First-principles data

1. 4H-ZnS in P63mc, hexagonal, +3% (0001) biaxial strain, out-of-plane dimension fixed: DFT (PBE) electron effective mass 0.16 m₀ [lab value: unstrained ZnS (phase not stated): electron mass 0.28 m_e (at Γ)]
2. GeSiN2O in Cm, +3% biaxial strain in the (001) plane, other dimensions held: DFT (PBE) mean nearest-neighbour distance 1.751 Å, shortest bond length from Si to its first coordination sphere 1.683 Å, distance from Si to its farthest first-shell neighbor 1.792 Å
3. Mo4SSe7 in P3m1, trigonal: GFN1-xTB (tight binding) (remark: doubtful: it relaxed to a cell whose proportions differ from the given one's by over 8%) cell volume per atom 20.0 Å³/atom
4. CdZnS2 (cadmium zinc sulfide) in P3m1, trigonal: PET-OMAD-S+D3(BJ) (machine-learned potential) (remark: without LO-TO splitting) top zone-centre optical mode 337 cm-1
5. Co2SSe in P4mm, tetragonal, fixed Fe2SSe cell: DFT-LDA electronic density of states near the Fermi level (within about 0.2 eV) 1.150 states/eV per atom, average v_F 2.254 10⁵ m/s, spin polarization near the Fermi level 15.20 %, maximum local spin moment 0.148 Bohr magnetons
6. Cd3Zn3Se2Te4 in P3m1, trigonal, uniaxial strain ∥ [1-100]: +1%: DFT (PBE) length of lattice vector a 4.440 Å, c-axis lattice parameter 21.65 Å, ρ 5.437 g/cm^3, mean nearest-neighbour distance 2.647 Å, shortest bond length from Te to its first coordination sphere 2.659 Å, distance from Te to its farthest first-shell neighbor 2.847 Å
7. Ni2In-type Cu2In, at 2.5 GPa: DFT-LDA electronic density of states near the Fermi level (within about 0.2 eV) 0.192 states/eV per atom
8. GeBi2Se2Te2, nanosheet, uniaxial strain ε_yy = +2%, y in-plane and ⊥ shortest lattice vector: r2SCAN meta-GGA (remark: doubtful) valence band maximum below the vacuum level 4.61 eV
9. ZrSnSe3Te, sheet: DFT (PBEsol) (remark: without LO-TO splitting) top zone-centre optical mode 247 cm-1
10. InAl7N8 (indium aluminum nitride) in P3m1, trigonal: DFT (PBEsol) calculated band gap E_g 1.42 eV
11. PtPdNi2Ge4 (platinum palladium nickel germanide) in Pm, monoclinic, +2% (001) biaxial strain: SevenNet-l3i5 (machine-learned potential) E_strain 4.511 meV/atom, mean in-plane stress σ_∥ (positive = tensile) 2.339 GPa
12. CrTaTe4 (chromium tantalum telluride) in P-6m2, hexagonal: rev-vdW-DF2 (remark: doubtful: the cells may be in different spin or electronic states, so their differences needn't come from the stated change) electronic density of states near the Fermi level (within about 0.2 eV) 0.801 states/eV per atom
13. CoTa2O6 (cobalt tantalum oxide) in C2/m, monoclinic, -1.6% (001) biaxial strain: DFT (PBEsol) length of lattice vector a 9.640 Å, lattice parameter b 3.693 Å, c-axis lattice parameter 6.561 Å, ρ 8.076 g/cm^3, mean nearest-neighbour distance 1.876 Å, shortest bond length from Ta to its first coordination sphere 1.825 Å
14. SnSi2Ge3 in Imm2, orthorhombic: SevenNet-l3i5 (machine-learned potential) bulk modulus B 68 GPa
15. intermetallic Pt2AuAg in C2/m, monoclinic, sheared by +2.25% between the [100] and [010] axes: WC electronic density of states near the Fermi level (within about 0.2 eV) 0.479 states/eV per atom
16. InAl3Sb2As2 in Amm2: DFT (PBEsol) lowest optical phonon frequency at Γ (imaginary shown as negative) 35.27 cm-1